The reaction Ni* + 2 Cl* + 2 HI(g) → NiI2(g) + 2 HCl(g) at the added Ni atom (originally bonded to 4 Cl) on NiCl2(10-14) with a single NiCl2 unit added (1.44 nm² cell) was studied in ωB97M-V//r²SCAN+rVV10 (remark: r2SCAN+rVV10 missed its lab check on which materials etch; a lower magnetic state may exist), where its ΔE_rxn per atom removed (overall reaction) equals 1.11 eV.

A C atom (in C4H10N; bonded to 2 H, N and C; one of 2 alike) of the adsorbed product of the step Ta(NtBu)(NEt2)3 → Ta(NtBu)(NEt2)2* + NEt2* on bare TiN(100) (coverage 0.86 per nm²) was studied in r²SCAN ΔSCF on r²SCAN+rVV10 geometries (remark: not checked against measurements; the product may have lower forms; the hole is probably overscreened in this small cell), where its core-level C 1s binding-energy shift (relative to C bonded to 2 H, N and C in gaseous Ta(NtBu)(NEt2)3, a mean over 6 such atoms, after adding the adsorbate-free surface's work function) equals -1.74 eV and its final-state (screening) part of the C 1s shift (relative to C bonded to 2 H, N and C in gaseous Ta(NtBu)(NEt2)3, a mean over 6 such atoms, after adding the adsorbate-free surface's work function) equals -1.63 eV.

Within rev-vdW-DF2, a PtSSe (Se-Pt-S from the bottom) on PtSe2 bilayer sliding from AbC AbC to AbC BcA stacking (sites lettered from the bottom, anions in capitals, strained to a common lattice) (remark: not checked against measurements; sensitive to the choice of valence shells) is found to have an interlayer binding energy in AbC AbC stacking of 21.64 meV/Å^2, a sliding energy barrier from AbC AbC stacking of 44.01 meV per unit cell, a sliding barrier per area out of AbC AbC stacking of 3.775 meV/Å^2, a sliding barrier starting from the AbC BcA stacking configuration of 10.14 meV per unit cell and a maximum lateral shear stress between the layers, starting from AbC AbC stacking of 893 MPa.

the gas-phase protolysis WH2Cp2 + (CH3)3CNH2 → WH((CH3)3CNH)Cp2 + H2 was studied in transition-state theory with Eckart tunneling on ωB97M-V//ωB97X-D3(BJ) (remark: this method missed its lab check on rates), where its log10(k_∞/k_coll) at 100 °C equals -43.7, its log10(k_∞/k_coll) at 200 °C equals -35.8, its log10(k_∞/k_coll) at 300 °C equals -30.6 and its log10(k_∞/k_coll) at 400 °C equals -26.9.

Within PBEsol on rescaled r²SCAN geometries, N migration by the interstitial mechanism in Ni2Al3 (P-3m1) (remark: not checked against measurements; the lowest interstitial has a host atom off its site, which may take a high barrier to reach; in the undisturbed crystal it would dissolve less, bind to vacancies more strongly and perhaps move faster; one hop wasn't confirmed by a DFT saddle, so a barrier may be higher; reaching this path from the most stable site may cost more) is found to have a 3D migration energy barrier E_m without zero-point correction of 1.88 eV and an activation energy for three-dimensional migration including r2SCAN zero-point energy of 1.87 eV.

initially bare α-MoO3(010), after replacing 5.4 O per nm² by S (1.29 nm² cell) was studied in r²SCAN+rVV10 (remark: the slab may be too thin), where its ⟨q_Bader⟩ before modification, surface Mo sites taking up 1 added S equals 2.80 e, its mean net atomic charge (Bader) after modification, surface Mo with 1 added S neighbors equals 2.47 e, its average backbond length to O before the modification for surface Mo bound to 1 of the added S (intact backbonds only) equals 1.952 Å and its mean bond distance from surface Mo carrying 1 added S to its back-bonded O neighbours, intact bonds, after modification equals 1.949 Å.

The etch step (*Ge)(*Si)GeCl2 + Cl(g) → (*Si)GeCl3 + *Ge• (Cl• breaking the Ge-Ge back bond; once the site has reacted with 1 Cl2) on Si0.5Ge0.5(100) (2×1) reconstruction with one Cl on each atom of the dimers (at a site where one Ge atom starts bonded to Cl at 2.18, Cl at 2.27, Si at 2.44, Ge at 2.53 Å, 1.22 nm² cell) was studied in HSE06-D3(BJ)//r²SCAN+rVV10 with a ωB97M-V cluster correction (remark: r2SCAN+rVV10 missed its lab check on barriers; includes the strain of a crowded layer; one random arrangement of the alloy; semilocal DFT tends to lower or remove radicals' barriers; the saddle may be that of another motion; without the halogen atom's spin-orbit coupling), where its transition-state energy vs. reactants at infinite separation equals -0.12 eV.

the aqueous cleavage of the Hf-N bond of Hf(NH2)3-NHHf(NH2)3 (a cluster model of a nitrogen-rich nitride of Hf) by F⁻ (3 further explicit waters, etchant at 1 mol/L, a path on which the metal first binds the new group) was studied in r²SCAN-D4/SMD//B3LYP-D4 (remark: this method missed its lab check; the change with temperature is unreliable; another path, with a much lower barrier, may be taken instead; the metal has fewer neighbors than in many solids, so may react far more easily than its film; the metal may hold too few waters; ωB97M-V's barriers on metals are below measured ones; forms with a further bridge, which can be much lower, were left out), where its log10 of the Eyring rate constant per bond (s⁻¹) at 80 °C and 1 M etchant equals 5.3.

the reaction N2H4* → NH2NH* + H* on Mo(110) precovered with 12.5 CO per nm² (1.12 nm² cell) was studied in rev-vdW-DF2 (remark: this method missed its lab check on clean surfaces' barriers; any barrier to entering the layer is left out), where its energy of the activated complex relative to the reactant in the gas phase equals -0.38 eV.

an extra Ni atom in borosilicate glass with four B to 15 Si (mean over cells' lowest sites) was studied in DFT-r2SCAN (remark: not checked against measurements; the glass is a bond-switching model), where its E(+/2+) - E_VBM equals 1.35 eV, its E(0/+) - E_VBM equals 3.83 eV and its E(−/0) - E_VBM equals 4.41 eV.

the F-43m AlSb host with germanium incorporated at 3.12% of the antimony lattice positions (5.4×10²⁰ cm⁻³) (periodic array of neutral dopants, at the undoped r2SCAN+rVV10 lattice, no spin-orbit coupling) was studied in DFT-r2SCAN (remark: not checked against measurements), where its hole Fermi energy measured down from the top of the valence band equals 0.170 eV and its Fermi level position below the conduction band minimum equals 1.610 eV.

Within DD-PBE0 on HSE06 geometries, Be on Ga's site next to a vacancy of As in zinc-blende GaAs (F-43m) (charge -1, spin 1/2, about Cs symmetry, nucleus: Ga with 4 As at 2.45 to 2.46 Å, 4.13 Å from the atom with the most spin, mean of 2 alike) (remark: this charge is never the stable one) is found to have an integrated spin magnetization in the atom's Voronoi volume of 0.028 electrons.

Within DFT-r2SCAN, an O atom (bonded to 1 In, 1 Ga and 1 Zn at 1.85 to 2.09 Å) in non-crystalline In–Ga–Zn oxide with [In]:[Ga]:[Zn] = 2:1:3 (defect-free, quenched sample 4) (remark: such values missed their lab check; a learned potential made the glass) is found to have a ¹⁷O quadrupolar coupling constant C_Q of -5.77 MHz and a quadrupolar asymmetry parameter η_Q of 0.65.

Within TASK on r²SCAN geometries, Zn-doped 4H-SiC (P6₃mc, 1.3×10²¹ cm⁻³, 2.78% of C sites substituted) (periodic array of neutral dopants, site beside 4 Si (hexagonal), at the undoped r2SCAN lattice, site symmetry 3m, no spin-orbit coupling) (remark: not checked against measurements; another form is close in energy, and other methods may prefer it) is found to have a calculated band center of the lowest spin-majority impurity band in the band gap, measured from the valence band maximum of 1.32 eV, a calculated minimum energy of the lowest spin-majority impurity band in the band gap, measured from the valence band maximum of 1.15 eV, a calculated top of the lowest impurity band in the majority-spin channel in the band gap, measured from the valence band maximum of 1.39 eV, an occupation of the lowest majority-spin impurity-derived band between the VBM and CBM of 100 %, a share on Zn of the lowest majority-spin impurity band in the gap of 31 % and a zinc-neighbour weight of the lowest majority-spin impurity band in the gap of 30 %.

Within DFT-r2SCAN, an O atom (bonded to 3 Ga; 2.84 Å from the defect) at an O vacancy (charge 0; the missing O was bonded to 2 Ga and 1 Zn; nearest metals Zn at 1.5 Å, Ga at 1.9 Å, Ga at 2.4 Å, Ga at 2.9 Å and Zn at 3.2 Å) in amorphous Ga-Zn oxide (Ga:Zn = 1:2) (remark: not checked against measurements; a learned potential made the glass; includes a lasting rearrangement of the glass; with the core hole its sign may differ) is found to have an initial-state oxygen 1s core-electron binding energy minus its mean value in the film without defects of 0.29 eV and an initial-state chemical shift of the O 1s XPS binding energy from the same atom's defect-free value of 0.32 eV.

Within r²SCAN+rVV10, one NO molecule in vitreous TiSi2O6 (at one cell's bottleneck, in a ring of 2 Ti, 4 Si and 6 O atoms, centred 1.88 Å from the nearest atom of the undisturbed glass, closest contact N to O 2.46 Å) (remark: a learned potential made the glass; the search can miss sites where the gas takes an electron or reacts) is found to have a jump length across the barrier of 5.9 Å, a max. net displacement of a matrix atom in the diffusion jump of 0.4 Å, an E_m of that single hop from its higher-energy site (coarser settings) of 0.28 eV and a diffusion barrier of that individual hop from its more stable site, with coarser settings of 1.03 eV.

the reaction [Fe(C3H4N2)(H2O)5]²⁺ + C3H4N2 ⇌ [Fe(C3H4N2)2(H2O)4]²⁺ + H2O in aqueous solution (ligand, in any protonation state: pyrazole) was studied in PBE0-D3(BJ)/SMD//B3LYP-D4 with 12 explicit outer waters (remark: the same calculation in ωB97M-V/SMD missed its lab check; the method's mean absolute error on like measurements is 3.3 log units), where its log10 of the stability constant at 25 °C equals -0.4.

CO2 on GaN(0001) terminated by a 3:1 mix of OH and H2O on the top Ga atoms (coverage 0.95 per nm², reacted: CHO3 (with OH from the surface, on Ga)) was studied in r²SCAN+rVV10 (remark: not checked against measurements; the slab has an unscreened polarization field; the surface is metastable, as it has a lower form; other products may be lower), where its energy change on reactive adsorption of the gas-phase molecule (negative if exothermic) equals -0.53 eV.

Within rev-vdW-DF2 with HSE06 band edges, Nb on Cd's site in zinc-blende CdTe (F-43m) (with the pure elements as reservoirs) (remark: not checked against measurements) is found to have an energy of defect formation with the Fermi level at the gap centre of 1.95 eV and a ground-state defect charge for E_F − E_V = E_g/2 of 1 e.

Within r²SCAN+rVV10//rev-vdW-DF2, solid Mn(C17H29)(C13H23) (C17H29 has SMILES CC(C)(C)c1cc(C(C)(C)C)[c-](C(C)(C)C)c1, C13H23 has SMILES C=C(C=C([CH2-])C(C)(C)C)C(C)(C)C) (molecular crystal, space group P21/c, 4 formula units per primitive cell) (remark: the same calculation in rev-vdW-DF2 missed its lab check on differences between like compounds) is found to have a sublimation energy at 0 K without ZPE of 159.3 kJ mol⁻¹ and an approximate solid-to-gas enthalpy change at 298 K (static energy change − 2RT) of 154.4 kJ mol⁻¹.

CoSi2 (Fm-3m) (fluorite-type structure, in shear on (110) along [001], other stresses relaxed) was studied in DFT-r2SCAN (remark: the structure may change to another form before the highest stress; past the first instability in r2SCAN), where its shortest Si–Si bond length at peak stress among bonds present in the unstrained crystal equals 2.42 Å, its max. Si-Si interatomic distance at max. stress (zero-strain neighbor list) equals 3.25 Å, its smallest cobalt–silicon separation at maximum stress between atoms that were neighbours at zero strain equals 2.3 Å and its maximum Co–Si bond length at peak stress (bonds as defined in the unstrained crystal) equals 2.52 Å.

Within HSE06-D3//r²SCAN+rVV10, NH2 on clean 4H-SiC(11-20) (coverage 0.93 per nm², intact) (remark: the same calculation in r2SCAN+rVV10 missed its lab check) is found to have an energy of adsorption, negative when adsorption is favorable of -3.42 eV.

The mean spectrum of 8 random O atoms in amorphous In-Zn oxide (In:Zn = 1:1) (defect-free, quenched sample 6, 1 eV broadening, energy scale calibrated to ZnO's measured peak) was studied in r²SCAN with half a core hole (remark: not checked against measurements; a learned potential made the glass), where its σ_peak of the O K-edge absorption (single peak) equals 1.03 Mb.

Within transition-state theory on r²SCAN+rVV10, the reaction Ta-O + CH3OH → Ta-OCH3 + H-O of one molecule with one Ta-O bond in amorphous Ta2O5 (at one 2.03 Å bond picked as typical, with the attacked Ta bonded to 6 O, and the leaving O to 3 Ta at angles of 130° and 135° to the bond) (remark: not checked against measurements; a learned potential made the glass; other bonds change too; the search is unsure in glasses with a metal; includes the molecule's move from another atom, where it may react more easily; the attacked bond doesn't fully break; no tunnelling or back reaction) is found to have an intrinsic rate constant at 400 °C with the molecule in place at the bond (log10 of the value in s⁻¹) of 1.4 and an intrinsic rate constant at 900 °C with the molecule in place at the bond (log10 of the value in s⁻¹) of 6.4.